According to PBE+D3(BJ), ZrTiSe4 (P-3m1) (on the lattice of ZrSnSe4) (remark: doubtful) has a density of states within about 0.4 eV of the Fermi energy of 0.260 states/eV per atom. According to PBEsol, LaB₁₂Pb (P4/mmm, No. 123) ((001) in-plane biaxial strain of +1%) has a density of states within about 0.4 eV of the Fermi energy of 0.098 states/eV per atom, an E_strained − E_unstrained of 2.808 meV/atom and an average in-plane stress (σ_xx + σ_yy)/2 (tensile > 0) of 4.452 GPa.